Calculated properties

## ScPd2Cd (space group Fm-3m)
DFT-r2SCAN results
volume-normalised absorption cross-section of a small spherical particle in water over 400–700 nm: 22 μm²/μm³
volume-normalised absorption cross-section of a small spherical particle in water over 700–1350 nm: 8.6 μm²/μm³